Relaxed structures from a DFT study of Al at the coincidence interface of Rh(111) with TiN(001)

They can include metastable forms and reference structures, such as a clean host or a free molecule. Learned potentials proposed many of the starting structures, and made any amorphous part.

A periodic cell (AlN44Rh95Ti44), relaxed in r2SCAN with the first 38 atoms held:
184
Lattice="-2.6874 9.3093 0 -10.7495 0 0 0.4083 1.3822 21.9983" pbc="T T T"
N -6.881 10.196 18.382
Ti -6.222 1.343 18.542
N -8.317 1.757 18.542
N -1.761 2.547 18.546
Ti -3.831 2.932 18.534
N -5.904 3.469 18.491
Ti -7.936 3.831 18.547
N -10.029 4.297 18.529
N -3.457 5.067 18.523
Ti -5.543 5.539 18.524
N -7.606 6.022 18.494
N -11.761 6.814 18.474
N -5.158 7.612 18.507
Ti -7.256 8.15 18.543
N -9.307 8.539 18.509
Ti -4.852 9.744 18.547
Ti -10.439 2.173 18.62
Ti -1.404 4.754 18.635
Ti -9.648 6.369 18.592
Ti -3.11 7.27 18.577
Ti -11.348 8.917 18.623
N -2.752 9.334 18.558
Rh -2.211 2.111 20.636
Rh -3.568 4.478 20.612
Rh -7.611 6.613 20.608
Rh -4.902 6.829 20.635
Rh -8.946 8.991 20.632
Rh -7.676 2.021 20.659
Rh -6.253 4.283 20.658
Rh -3.489 9.085 20.696
Rh -4.891 2.052 20.825
Rh -9.053 4.38 20.77
Rh -6.227 9.084 20.819
Rh -2.175 6.724 20.885
Rh -10.283 2.064 21.022
Rh -0.878 4.394 21.004
Rh -10.323 6.718 20.964
Rh -11.631 9.037 21.001
Rh -6.69 4.526 0.897
Rh -8.047 6.847 0.937
Rh -8.052 2.208 0.957
Rh -5.345 2.224 0.966
Rh -2.683 2.225 1.024
Rh -9.368 4.547 1.046
Rh -4.015 4.576 0.955
Rh -5.343 6.895 0.982
Rh -9.401 9.178 0.963
Rh -6.686 9.212 0.987
Rh -10.699 6.887 1.121
Rh -2.658 6.863 1.102
Rh -12.043 9.21 1.15
Rh -4.018 9.193 1.054
Rh -10.701 2.221 1.159
Rh -1.305 4.54 1.153
Rh -5.363 3.757 3.126
Rh -6.694 1.439 3.177
Rh -4.03 1.429 3.173
Rh -1.333 1.43 3.237
Rh -8.018 3.767 3.19
Rh -2.692 3.764 3.22
Rh -9.352 6.096 3.247
Rh -6.701 6.083 3.153
Rh -4.038 6.091 3.197
Rh -8.05 8.416 3.168
Rh -5.374 8.411 3.194
Rh -2.652 8.421 3.235
Rh -9.345 1.448 3.283
Rh -10.695 3.769 3.28
Rh -12.053 6.095 3.272
Rh -10.694 8.424 3.278
Rh -2.68 0.637 5.37
Rh -10.715 0.657 5.41
Rh -5.376 0.65 5.405
Rh -6.71 2.975 5.417
Rh -4.039 2.977 5.369
Rh -1.316 2.982 5.388
Rh -8.037 5.311 5.449
Rh -5.38 5.31 5.366
Rh -2.667 5.308 5.375
Rh -6.717 7.629 5.405
Rh -4.014 7.625 5.38
Rh -12.051 7.654 5.445
Rh -8.021 0.653 5.486
Rh -9.358 2.993 5.47
Rh -10.704 5.33 5.47
Rh -9.369 7.64 5.5
Rh -2.667 2.191 7.507
Rh -1.332 4.524 7.546
Rh -4.023 4.552 7.496
Rh -2.659 6.843 7.529
Al -5.381 6.869 7.514
Rh -6.723 9.195 7.547
Rh -4.018 9.173 7.518
Rh -10.729 2.215 7.572
Rh -5.379 2.211 7.573
Rh -6.707 4.516 7.606
Rh -12.076 9.196 7.623
Rh -8.017 2.202 7.732
Rh -9.363 4.54 7.723
Rh -8.048 6.843 7.696
Rh -10.723 6.882 7.713
Rh -9.364 9.175 7.777
Rh -3.983 1.438 9.696
Rh -2.673 3.736 9.716
Rh -5.304 3.756 9.74
Rh -4.048 6.081 9.672
Rh -5.352 8.372 9.651
Rh -9.469 1.409 9.794
Rh -1.335 1.407 9.756
Rh -10.816 3.725 9.76
Rh -1.412 6.035 9.775
Rh -6.635 6.054 9.779
Rh -2.729 8.381 9.769
Rh -7.941 8.35 10.022
Rh -10.831 8.437 10.031
Rh -6.656 1.401 10.07
Rh -8.075 3.737 10.089
Rh -9.456 6.091 10.098
Ti -3.437 5.084 11.943
Ti -1.732 2.637 12.024
Ti -4.134 0.846 12.072
Ti -8.373 1.757 12.114
Ti -5.875 3.427 12.103
Ti -10.075 4.27 12.101
Ti -7.608 5.974 12.123
Ti -11.807 6.848 12.102
Ti -5.109 7.589 12.076
Ti -2.745 9.449 12.067
N -6.272 1.332 12.186
N -7.971 3.858 12.206
N -9.678 6.374 12.203
N -7.252 8.089 12.162
Ti -9.334 8.536 12.161
N -11.382 8.919 12.178
N -10.423 2.189 12.321
N -3.807 3.005 12.306
N -1.381 4.707 12.332
N -5.516 5.534 12.282
N -3.086 7.23 12.29
N -4.788 9.785 12.277
N -6.87 10.201 14.243
Ti -6.269 1.331 14.292
N -8.342 1.741 14.275
Ti -10.423 2.173 14.334
N -1.74 2.587 14.309
Ti -3.8 3.006 14.285
N -5.895 3.431 14.268
Ti -7.979 3.858 14.311
N -10.054 4.284 14.291
Ti -1.385 4.722 14.306
N -3.448 5.12 14.312
Ti -5.516 5.541 14.296
N -7.609 5.973 14.262
Ti -9.691 6.381 14.3
N -11.762 6.822 14.277
Ti -3.089 7.244 14.299
N -5.161 7.662 14.262
Ti -7.239 8.087 14.285
N -9.321 8.512 14.26
Ti -11.406 8.927 14.313
N -2.718 9.358 14.285
Ti -4.778 9.774 14.287
N -6.267 1.327 16.414
Ti -8.346 1.736 16.412
Ti -1.74 2.583 16.443
N -3.818 3.005 16.435
Ti -5.899 3.451 16.385
N -7.975 3.862 16.432
Ti -10.05 4.277 16.441
Ti -3.443 5.106 16.447
N -5.526 5.545 16.434
Ti -7.612 6.004 16.389
N -9.683 6.402 16.433
Ti -11.761 6.82 16.433
Ti -5.159 7.638 16.395
N -7.24 8.091 16.414
Ti -9.32 8.529 16.378
Ti -2.721 9.356 16.433
N -4.794 9.769 16.438
Ti -6.868 10.188 16.359
N -10.416 2.161 16.482
N -1.374 4.692 16.478
N -3.085 7.231 16.457
N -11.396 8.94 16.45

A periodic cell (AlN44Rh95Ti44), relaxed in r2SCAN with the first 38 atoms held:
184
Lattice="-2.6874 9.3093 0 -10.7495 0 0 0.4083 1.3822 21.9983" pbc="T T T"
N -6.881 10.196 18.382
Ti -6.222 1.343 18.542
N -8.317 1.757 18.542
N -1.761 2.547 18.546
Ti -3.831 2.932 18.534
N -5.904 3.469 18.491
Ti -7.936 3.831 18.547
N -10.029 4.297 18.529
N -3.457 5.067 18.523
Ti -5.543 5.539 18.524
N -7.606 6.022 18.494
N -11.761 6.814 18.474
N -5.158 7.612 18.507
Ti -7.256 8.15 18.543
N -9.307 8.539 18.509
Ti -4.852 9.744 18.547
Ti -10.439 2.173 18.62
Ti -1.404 4.754 18.635
Ti -9.648 6.369 18.592
Ti -3.11 7.27 18.577
Ti -11.348 8.917 18.623
N -2.752 9.334 18.558
Rh -2.211 2.111 20.636
Rh -3.568 4.478 20.612
Rh -7.611 6.613 20.608
Rh -4.902 6.829 20.635
Rh -8.946 8.991 20.632
Rh -7.676 2.021 20.659
Rh -6.253 4.283 20.658
Rh -3.489 9.085 20.696
Rh -4.891 2.052 20.825
Rh -9.053 4.38 20.77
Rh -6.227 9.084 20.819
Rh -2.175 6.724 20.885
Rh -10.283 2.064 21.022
Rh -0.878 4.394 21.004
Rh -10.323 6.718 20.964
Rh -11.631 9.037 21.001
Rh -6.689 4.526 0.897
Rh -8.046 6.852 0.947
Rh -8.051 2.211 0.957
Rh -5.345 2.225 0.959
Rh -2.684 2.227 1.022
Rh -9.367 4.548 1.045
Rh -4.017 4.577 0.965
Rh -5.338 6.898 0.973
Rh -9.406 9.178 0.954
Rh -6.691 9.216 0.993
Rh -10.704 6.888 1.128
Rh -2.66 6.866 1.102
Rh -12.042 9.216 1.147
Rh -4.015 9.197 1.056
Rh -10.702 2.221 1.159
Rh -1.304 4.539 1.152
Rh -5.362 3.767 3.139
Rh -6.707 6.086 3.136
Rh -6.692 1.442 3.175
Rh -4.03 1.43 3.163
Rh -1.335 1.437 3.239
Rh -8.018 3.769 3.191
Rh -2.694 3.766 3.22
Rh -9.354 6.097 3.247
Rh -4.035 6.088 3.2
Rh -8.047 8.416 3.18
Rh -5.373 8.412 3.189
Rh -9.347 1.447 3.283
Rh -10.699 3.774 3.282
Rh -12.044 6.102 3.259
Rh -10.695 8.432 3.279
Rh -2.66 8.415 3.252
Rh -2.687 0.647 5.37
Rh -10.717 0.663 5.413
Rh -5.379 0.656 5.399
Rh -6.711 2.982 5.42
Rh -4.038 2.989 5.372
Rh -1.321 2.99 5.389
Rh -8.04 5.315 5.446
Rh -5.379 5.304 5.379
Rh -2.672 5.303 5.387
Rh -6.726 7.64 5.383
Rh -4.012 7.623 5.37
Rh -12.051 7.651 5.449
Rh -8.02 0.662 5.489
Rh -9.365 3 5.474
Rh -10.712 5.332 5.466
Rh -9.377 7.639 5.496
Rh -2.674 2.213 7.506
Al -4.018 4.545 7.517
Rh -1.325 4.528 7.545
Rh -2.679 6.849 7.533
Rh -5.37 6.873 7.506
Rh -6.732 9.21 7.543
Rh -4.009 9.165 7.522
Rh -10.74 2.21 7.569
Rh -5.37 2.205 7.568
Rh -6.717 4.516 7.6
Rh -12.07 9.204 7.628
Rh -8.013 2.21 7.739
Rh -9.368 4.555 7.724
Rh -10.728 6.891 7.711
Rh -8.041 6.853 7.686
Rh -9.376 9.176 7.781
Rh -3.987 1.447 9.708
Rh -1.33 1.412 9.744
Rh -2.689 3.748 9.705
Rh -5.299 3.764 9.719
Rh -4.041 6.063 9.68
Rh -5.361 8.412 9.679
Rh -9.468 1.42 9.796
Rh -10.819 3.723 9.765
Rh -6.642 6.046 9.787
Rh -1.421 6.042 9.772
Rh -2.726 8.382 9.782
Rh -10.836 8.443 10.036
Rh -7.959 8.362 10.008
Rh -6.666 1.402 10.075
Rh -8.074 3.741 10.091
Rh -9.456 6.094 10.088
Ti -1.733 2.635 11.99
Ti -3.431 5.088 12.022
Ti -5.107 7.581 11.988
Ti -4.13 0.843 12.075
Ti -8.37 1.757 12.117
Ti -5.873 3.424 12.094
Ti -10.077 4.268 12.11
Ti -7.603 5.974 12.119
Ti -11.8 6.849 12.084
Ti -2.743 9.448 12.09
N -6.269 1.331 12.187
N -7.969 3.857 12.207
N -9.677 6.373 12.199
N -7.247 8.085 12.167
Ti -9.332 8.534 12.163
N -11.379 8.919 12.177
N -10.422 2.185 12.319
N -3.803 3.003 12.301
N -1.378 4.702 12.328
N -5.513 5.528 12.285
N -3.085 7.239 12.296
N -4.785 9.783 12.283
N -6.869 10.198 14.243
Ti -6.267 1.33 14.291
N -8.34 1.74 14.276
Ti -10.425 2.174 14.334
N -1.738 2.585 14.313
Ti -3.798 3 14.285
N -5.893 3.43 14.265
Ti -7.976 3.856 14.31
N -10.053 4.283 14.29
Ti -1.38 4.72 14.31
N -3.447 5.12 14.301
Ti -5.52 5.546 14.291
N -7.607 5.972 14.263
Ti -9.689 6.382 14.3
N -11.761 6.821 14.275
Ti -3.091 7.247 14.294
N -5.16 7.66 14.268
Ti -7.232 8.085 14.285
N -9.319 8.511 14.26
Ti -11.402 8.924 14.315
N -2.716 9.359 14.286
Ti -4.78 9.77 14.287
N -6.267 1.326 16.413
Ti -8.344 1.736 16.412
Ti -1.74 2.582 16.445
N -3.816 3.004 16.435
Ti -5.897 3.45 16.385
N -7.974 3.861 16.432
Ti -10.05 4.278 16.438
Ti -3.443 5.107 16.439
N -5.526 5.546 16.434
Ti -7.611 6.003 16.39
N -9.682 6.402 16.433
Ti -11.759 6.819 16.434
Ti -5.158 7.637 16.405
N -7.238 8.09 16.414
Ti -9.32 8.527 16.377
Ti -2.72 9.355 16.431
N -4.794 9.767 16.438
Ti -6.866 10.188 16.359
N -10.416 2.16 16.481
N -1.373 4.692 16.478
N -3.085 7.231 16.456
N -11.395 8.939 16.45

A periodic cell (AlN44Rh95Ti44), relaxed in r2SCAN with the first 38 atoms held:
184
Lattice="-2.6874 9.3093 0 -10.7495 0 0 0.4083 1.3822 21.9983" pbc="T T T"
N -6.881 10.196 18.382
Ti -6.222 1.343 18.542
N -8.317 1.757 18.542
N -1.761 2.547 18.546
Ti -3.831 2.932 18.534
N -5.904 3.469 18.491
Ti -7.936 3.831 18.547
N -10.029 4.297 18.529
N -3.457 5.067 18.523
Ti -5.543 5.539 18.524
N -7.606 6.022 18.494
N -11.761 6.814 18.474
N -5.158 7.612 18.507
Ti -7.256 8.15 18.543
N -9.307 8.539 18.509
Ti -4.852 9.744 18.547
Ti -10.439 2.173 18.62
Ti -1.404 4.754 18.635
Ti -9.648 6.369 18.592
Ti -3.11 7.27 18.577
Ti -11.348 8.917 18.623
N -2.752 9.334 18.558
Rh -2.211 2.111 20.636
Rh -3.568 4.478 20.612
Rh -7.611 6.613 20.608
Rh -4.902 6.829 20.635
Rh -8.946 8.991 20.632
Rh -7.676 2.021 20.659
Rh -6.253 4.283 20.658
Rh -3.489 9.085 20.696
Rh -4.891 2.052 20.825
Rh -9.053 4.38 20.77
Rh -6.227 9.084 20.819
Rh -2.175 6.724 20.885
Rh -10.283 2.064 21.022
Rh -0.878 4.394 21.004
Rh -10.323 6.718 20.964
Rh -11.631 9.037 21.001
Rh -6.691 4.526 0.907
Rh -8.052 6.849 0.939
Rh -8.052 2.209 0.957
Rh -5.346 2.221 0.958
Rh -2.687 2.225 1.028
Rh -4.018 4.578 0.956
Rh -5.345 6.899 0.981
Rh -9.407 9.179 0.955
Rh -6.692 9.214 0.987
Rh -9.374 4.548 1.055
Rh -10.703 6.891 1.123
Rh -2.659 6.866 1.103
Rh -12.044 9.214 1.149
Rh -4.017 9.195 1.053
Rh -10.702 2.218 1.157
Rh -1.308 4.541 1.151
Rh -5.37 3.768 3.125
Rh -6.707 6.084 3.148
Rh -6.694 1.44 3.177
Rh -4.03 1.437 3.176
Rh -1.338 1.435 3.238
Rh -8.021 3.766 3.192
Rh -2.694 3.76 3.22
Rh -9.358 6.101 3.248
Rh -4.036 6.087 3.198
Rh -8.047 8.417 3.179
Rh -5.376 8.409 3.176
Rh -9.353 1.448 3.287
Rh -10.69 3.777 3.267
Rh -12.055 6.093 3.274
Rh -10.7 8.428 3.278
Rh -2.665 8.419 3.253
Rh -10.725 0.667 5.416
Rh -5.383 0.656 5.404
Rh -2.687 0.658 5.379
Rh -6.717 2.983 5.416
Rh -4.043 2.973 5.377
Rh -1.333 2.978 5.399
Rh -8.049 5.308 5.447
Rh -5.387 5.312 5.366
Rh -2.669 5.299 5.375
Rh -6.73 7.643 5.378
Rh -4.02 7.631 5.371
Rh -8.031 0.666 5.494
Rh -9.376 2.998 5.474
Rh -10.712 5.324 5.467
Rh -9.379 7.644 5.498
Rh -12.055 7.653 5.452
Al -2.663 2.206 7.528
Rh -4.023 4.535 7.497
Rh -1.342 4.53 7.545
Rh -2.67 6.833 7.534
Rh -5.384 6.886 7.504
Rh -6.722 9.203 7.541
Rh -4.015 9.179 7.524
Rh -10.742 2.207 7.577
Rh -5.392 2.195 7.567
Rh -6.709 4.521 7.601
Rh -12.084 9.193 7.631
Rh -8.023 2.218 7.739
Rh -9.373 4.559 7.721
Rh -8.055 6.85 7.688
Rh -10.723 6.89 7.711
Rh -9.376 9.175 7.784
Rh -3.972 1.447 9.684
Rh -1.339 1.412 9.741
Rh -5.306 3.749 9.732
Rh -2.686 3.729 9.707
Rh -4.04 6.076 9.69
Rh -5.364 8.409 9.692
Rh -9.471 1.416 9.806
Rh -10.828 3.723 9.765
Rh -1.414 6.042 9.775
Rh -6.653 6.052 9.773
Rh -2.721 8.376 9.772
Rh -10.831 8.447 10.037
Rh -7.963 8.36 10.017
Rh -6.661 1.399 10.069
Rh -8.072 3.742 10.083
Rh -9.461 6.097 10.093
Ti -3.434 5.089 11.951
Ti -5.108 7.582 12.01
Ti -4.13 0.843 12.071
Ti -8.367 1.758 12.123
Ti -1.728 2.64 12.075
Ti -5.871 3.424 12.103
Ti -10.067 4.272 12.098
Ti -7.601 5.974 12.117
Ti -11.801 6.846 12.101
Ti -2.742 9.45 12.069
N -6.265 1.331 12.187
N -7.969 3.858 12.204
N -9.674 6.374 12.2
N -7.248 8.084 12.164
Ti -9.332 8.536 12.167
N -11.378 8.918 12.18
N -10.416 2.183 12.311
N -3.803 3.006 12.297
N -1.385 4.714 12.325
N -5.507 5.528 12.292
N -3.08 7.237 12.298
N -4.781 9.785 12.274
N -6.867 10.199 14.241
Ti -6.265 1.328 14.292
N -8.339 1.74 14.275
Ti -10.42 2.172 14.334
N -1.738 2.588 14.301
Ti -3.801 3.005 14.286
N -5.893 3.432 14.267
Ti -7.976 3.859 14.312
N -10.052 4.285 14.287
Ti -1.382 4.725 14.309
N -3.447 5.122 14.313
Ti -5.514 5.546 14.292
N -7.605 5.972 14.263
Ti -9.687 6.381 14.301
N -11.76 6.823 14.276
Ti -3.09 7.248 14.293
N -5.159 7.661 14.266
Ti -7.232 8.087 14.284
N -9.318 8.511 14.261
Ti -11.403 8.926 14.315
N -2.715 9.359 14.285
Ti -4.78 9.767 14.287
N -6.266 1.327 16.414
Ti -8.345 1.738 16.41
Ti -1.739 2.582 16.434
N -3.817 3.006 16.435
Ti -5.896 3.449 16.386
N -7.973 3.862 16.432
Ti -10.049 4.278 16.438
Ti -3.442 5.108 16.445
N -5.525 5.546 16.435
Ti -7.611 6.003 16.39
N -9.682 6.402 16.433
Ti -11.759 6.819 16.434
Ti -5.157 7.639 16.404
N -7.238 8.09 16.414
Ti -9.319 8.528 16.377
Ti -2.72 9.355 16.432
N -4.792 9.767 16.438
Ti -6.866 10.189 16.357
N -10.414 2.161 16.48
N -1.373 4.693 16.477
N -3.085 7.231 16.457
N -11.395 8.94 16.451

A periodic cell (AlN44Rh95Ti44), relaxed in r2SCAN with the first 38 atoms held:
184
Lattice="-2.6874 9.3093 0 -10.7495 0 0 0.4083 1.3822 21.9983" pbc="T T T"
N -6.881 10.196 18.382
Ti -6.222 1.343 18.542
N -8.317 1.757 18.542
N -1.761 2.547 18.546
Ti -3.831 2.932 18.534
N -5.904 3.469 18.491
Ti -7.936 3.831 18.547
N -10.029 4.297 18.529
N -3.457 5.067 18.523
Ti -5.543 5.539 18.524
N -7.606 6.022 18.494
N -11.761 6.814 18.474
N -5.158 7.612 18.507
Ti -7.256 8.15 18.543
N -9.307 8.539 18.509
Ti -4.852 9.744 18.547
Ti -10.439 2.173 18.62
Ti -1.404 4.754 18.635
Ti -9.648 6.369 18.592
Ti -3.11 7.27 18.577
Ti -11.348 8.917 18.623
N -2.752 9.334 18.558
Rh -2.211 2.111 20.636
Rh -3.568 4.478 20.612
Rh -7.611 6.613 20.608
Rh -4.902 6.829 20.635
Rh -8.946 8.991 20.632
Rh -7.676 2.021 20.659
Rh -6.253 4.283 20.658
Rh -3.489 9.085 20.696
Rh -4.891 2.052 20.825
Rh -9.053 4.38 20.77
Rh -6.227 9.084 20.819
Rh -2.175 6.724 20.885
Rh -10.283 2.064 21.022
Rh -0.878 4.394 21.004
Rh -10.323 6.718 20.964
Rh -11.631 9.037 21.001
Rh -6.687 4.53 0.9
Rh -8.046 6.853 0.942
Rh -8.046 2.212 0.955
Rh -5.344 2.222 0.965
Rh -2.681 2.226 1.028
Rh -9.362 4.55 1.045
Rh -4.015 4.576 0.958
Rh -5.339 6.897 0.974
Rh -9.401 9.18 0.953
Rh -6.687 9.212 0.988
Rh -10.695 6.893 1.119
Rh -2.655 6.868 1.1
Rh -12.037 9.214 1.147
Rh -4.015 9.193 1.052
Rh -10.693 2.222 1.154
Rh -1.3 4.547 1.155
Rh -5.36 3.768 3.137
Rh -6.699 6.085 3.148
Rh -6.685 1.444 3.165
Rh -4.029 1.436 3.172
Rh -1.337 1.441 3.221
Rh -8.015 3.767 3.192
Rh -2.69 3.765 3.215
Rh -9.353 6.1 3.246
Rh -4.03 6.096 3.193
Rh -8.044 8.418 3.182
Rh -5.368 8.422 3.188
Rh -2.653 8.42 3.248
Rh -9.341 1.443 3.284
Rh -10.689 3.766 3.277
Rh -12.047 6.089 3.261
Rh -10.694 8.432 3.28
Rh -10.709 0.664 5.412
Rh -5.379 0.659 5.403
Rh -2.671 0.652 5.366
Rh -6.707 2.982 5.417
Rh -4.032 2.977 5.365
Rh -1.309 2.988 5.384
Rh -5.374 5.316 5.36
Rh -2.658 5.31 5.369
Rh -6.725 7.645 5.382
Rh -4.004 7.636 5.37
Rh -12.046 7.66 5.447
Rh -8.029 0.662 5.505
Rh -9.357 2.991 5.468
Rh -10.702 5.33 5.462
Rh -8.042 5.315 5.452
Rh -9.38 7.65 5.504
Rh -2.655 2.207 7.502
Rh -4.019 4.536 7.496
Rh -1.325 4.545 7.541
Rh -2.663 6.845 7.527
Rh -5.366 6.869 7.506
Rh -6.71 9.198 7.545
Rh -4 9.169 7.516
Rh -10.719 2.203 7.562
Rh -5.365 2.207 7.571
Rh -6.696 4.533 7.605
Rh -8.007 2.225 7.728
Rh -9.354 4.544 7.718
Rh -10.731 6.904 7.71
Rh -8.046 6.859 7.698
Al -12.045 9.196 7.658
Rh -9.353 9.19 7.782
Rh -3.965 1.435 9.698
Rh -1.305 1.408 9.738
Rh -2.664 3.747 9.706
Rh -5.299 3.754 9.731
Rh -4.024 6.072 9.695
Rh -5.341 8.399 9.688
Rh -2.691 8.396 9.741
Rh -9.441 1.404 9.782
Rh -10.801 3.726 9.755
Rh -1.396 6.05 9.772
Rh -6.636 6.059 9.786
Rh -10.8 8.437 10.007
Rh -7.945 8.362 10.028
Rh -6.653 1.405 10.075
Rh -8.058 3.751 10.093
Rh -9.438 6.093 10.09
Ti -1.734 2.631 12.002
Ti -3.436 5.081 11.974
Ti -5.111 7.578 12.015
Ti -4.131 0.843 12.077
Ti -8.375 1.756 12.12
Ti -5.876 3.423 12.1
Ti -10.078 4.27 12.106
Ti -7.605 5.972 12.124
Ti -11.808 6.85 12.099
Ti -2.743 9.445 12.086
N -6.273 1.331 12.19
N -7.973 3.855 12.21
N -9.68 6.374 12.2
N -7.251 8.085 12.17
Ti -9.338 8.533 12.168
N -11.384 8.917 12.175
N -10.421 2.184 12.319
N -3.806 3 12.305
N -1.383 4.705 12.332
N -5.513 5.524 12.291
N -3.086 7.233 12.304
N -4.787 9.78 12.281
N -6.87 10.198 14.244
Ti -6.269 1.328 14.292
N -8.343 1.739 14.276
Ti -10.428 2.174 14.335
N -1.74 2.584 14.312
Ti -3.799 3.002 14.286
N -5.895 3.429 14.269
Ti -7.979 3.855 14.312
N -10.055 4.283 14.29
Ti -1.383 4.719 14.308
N -3.449 5.118 14.311
Ti -5.519 5.544 14.294
N -7.609 5.971 14.265
Ti -9.691 6.38 14.301
N -11.763 6.82 14.278
Ti -3.092 7.241 14.297
N -5.162 7.658 14.268
Ti -7.236 8.085 14.285
N -9.321 8.511 14.261
Ti -11.407 8.927 14.316
N -2.718 9.356 14.286
Ti -4.779 9.767 14.287
N -6.267 1.326 16.414
Ti -8.346 1.736 16.411
Ti -1.74 2.581 16.445
N -3.817 3.004 16.435
Ti -5.898 3.45 16.387
N -7.975 3.861 16.433
Ti -10.05 4.277 16.439
Ti -3.443 5.106 16.446
N -5.526 5.545 16.435
Ti -7.613 6.003 16.391
N -9.683 6.402 16.435
Ti -11.76 6.819 16.433
Ti -5.159 7.637 16.404
N -7.24 8.09 16.415
Ti -9.322 8.527 16.377
Ti -2.721 9.354 16.43
N -4.795 9.767 16.439
Ti -6.867 10.187 16.36
N -10.416 2.16 16.482
N -1.374 4.691 16.479
N -3.086 7.23 16.459
N -11.396 8.939 16.453

A periodic cell (AlN44Rh95Ti44), relaxed in r2SCAN with the first 38 atoms held:
184
Lattice="-2.6874 9.3093 0 -10.7495 0 0 0.4083 1.3822 21.9983" pbc="T T T"
N -6.881 10.196 18.382
Ti -6.222 1.343 18.542
N -8.317 1.757 18.542
N -1.761 2.547 18.546
Ti -3.831 2.932 18.534
N -5.904 3.469 18.491
Ti -7.936 3.831 18.547
N -10.029 4.297 18.529
N -3.457 5.067 18.523
Ti -5.543 5.539 18.524
N -7.606 6.022 18.494
N -11.761 6.814 18.474
N -5.158 7.612 18.507
Ti -7.256 8.15 18.543
N -9.307 8.539 18.509
Ti -4.852 9.744 18.547
Ti -10.439 2.173 18.62
Ti -1.404 4.754 18.635
Ti -9.648 6.369 18.592
Ti -3.11 7.27 18.577
Ti -11.348 8.917 18.623
N -2.752 9.334 18.558
Rh -2.211 2.111 20.636
Rh -3.568 4.478 20.612
Rh -7.611 6.613 20.608
Rh -4.902 6.829 20.635
Rh -8.946 8.991 20.632
Rh -7.676 2.021 20.659
Rh -6.253 4.283 20.658
Rh -3.489 9.085 20.696
Rh -4.891 2.052 20.825
Rh -9.053 4.38 20.77
Rh -6.227 9.084 20.819
Rh -2.175 6.724 20.885
Rh -10.283 2.064 21.022
Rh -0.878 4.394 21.004
Rh -10.323 6.718 20.964
Rh -11.631 9.037 21.001
Rh -6.692 4.527 0.899
Rh -8.05 6.851 0.94
Rh -8.054 2.211 0.968
Rh -5.344 2.221 0.965
Rh -2.686 2.227 1.021
Rh -9.369 4.55 1.047
Rh -4.016 4.579 0.965
Rh -5.342 6.898 0.972
Rh -9.405 9.178 0.953
Rh -6.69 9.211 0.986
Rh -10.701 6.891 1.123
Rh -2.657 6.868 1.102
Rh -12.041 9.211 1.144
Rh -4.017 9.195 1.059
Rh -10.703 2.222 1.156
Rh -1.302 4.541 1.154
Rh -5.368 3.765 3.136
Rh -6.703 6.086 3.146
Rh -6.693 1.44 3.176
Rh -4.036 1.442 3.161
Rh -1.334 1.432 3.237
Rh -8.021 3.771 3.195
Rh -2.689 3.761 3.22
Rh -9.357 6.098 3.246
Rh -4.036 6.084 3.182
Rh -8.045 8.416 3.179
Rh -5.372 8.419 3.19
Rh -9.341 1.452 3.271
Rh -10.698 3.769 3.283
Rh -12.055 6.099 3.274
Rh -10.7 8.431 3.28
Rh -2.664 8.42 3.252
Rh -2.69 0.644 5.374
Rh -10.731 0.654 5.427
Rh -5.383 0.661 5.395
Rh -6.717 2.978 5.42
Rh -4.042 2.986 5.369
Rh -1.321 2.976 5.389
Rh -8.045 5.316 5.448
Rh -5.385 5.317 5.359
Rh -2.67 5.311 5.374
Rh -6.729 7.644 5.382
Rh -4.015 7.641 5.378
Rh -8.033 0.667 5.493
Rh -9.37 2.992 5.471
Rh -10.711 5.329 5.469
Rh -9.382 7.649 5.503
Rh -12.056 7.661 5.451
Rh -2.673 2.195 7.505
Rh -1.329 4.516 7.547
Rh -4.031 4.56 7.494
Rh -5.37 6.886 7.501
Rh -2.668 6.853 7.532
Rh -6.742 9.192 7.539
Al -4.006 9.182 7.545
Rh -10.749 2.211 7.573
Rh -5.373 2.201 7.57
Rh -6.717 4.52 7.606
Rh -12.078 9.199 7.633
Rh -8.021 2.227 7.737
Rh -9.366 4.559 7.718
Rh -10.731 6.885 7.711
Rh -8.051 6.851 7.693
Rh -9.381 9.185 7.784
Rh -3.983 1.436 9.698
Rh -1.341 1.395 9.747
Rh -2.678 3.749 9.713
Rh -5.307 3.757 9.724
Rh -4.04 6.082 9.693
Rh -5.341 8.412 9.664
Rh -2.724 8.394 9.75
Rh -9.477 1.417 9.807
Rh -10.821 3.731 9.766
Rh -1.409 6.042 9.771
Rh -6.651 6.056 9.784
Rh -10.833 8.447 10.039
Rh -7.953 8.362 10.01
Rh -6.657 1.405 10.069
Rh -8.075 3.746 10.089
Rh -9.454 6.106 10.091
Ti -1.734 2.644 11.996
Ti -3.432 5.089 11.965
Ti -5.107 7.58 12.031
Ti -4.13 0.846 12.081
Ti -8.363 1.756 12.117
Ti -5.87 3.427 12.098
Ti -10.072 4.269 12.106
Ti -7.602 5.973 12.125
Ti -11.8 6.848 12.096
Ti -2.74 9.447 12.125
N -6.268 1.332 12.186
N -7.968 3.857 12.206
N -9.673 6.373 12.201
N -7.243 8.086 12.164
Ti -9.328 8.532 12.164
N -11.376 8.916 12.179
N -10.421 2.186 12.309
N -3.803 3.006 12.304
N -1.38 4.712 12.333
N -5.508 5.525 12.29
N -3.08 7.24 12.295
N -4.777 9.789 12.263
N -6.867 10.2 14.241
Ti -6.264 1.33 14.292
N -8.339 1.74 14.274
Ti -10.424 2.177 14.334
N -1.737 2.588 14.308
Ti -3.795 3.006 14.284
N -5.891 3.431 14.268
Ti -7.976 3.856 14.312
N -10.052 4.284 14.289
Ti -1.381 4.722 14.307
N -3.446 5.121 14.312
Ti -5.516 5.544 14.294
N -7.605 5.972 14.264
Ti -9.688 6.38 14.302
N -11.758 6.822 14.277
Ti -3.091 7.243 14.297
N -5.158 7.661 14.264
Ti -7.231 8.085 14.284
N -9.317 8.511 14.26
Ti -11.398 8.926 14.315
N -2.715 9.359 14.285
Ti -4.781 9.773 14.289
N -6.265 1.327 16.414
Ti -8.344 1.737 16.41
Ti -1.739 2.583 16.444
N -3.816 3.005 16.435
Ti -5.897 3.45 16.387
N -7.973 3.861 16.432
Ti -10.049 4.277 16.439
Ti -3.441 5.107 16.446
N -5.525 5.545 16.435
Ti -7.611 6.004 16.39
N -9.681 6.402 16.434
Ti -11.758 6.82 16.434
Ti -5.157 7.638 16.4
N -7.238 8.091 16.415
Ti -9.318 8.528 16.378
Ti -2.72 9.356 16.424
N -4.793 9.769 16.437
Ti -6.864 10.188 16.357
N -10.415 2.162 16.48
N -1.373 4.692 16.478
N -3.084 7.231 16.458
N -11.394 8.939 16.451
